Calculated properties

Within MS-B86bl, Ba₂Fe₂Rh₂SbAs₃ (#5) is found to have a formation energy of -0.61 eV/atom.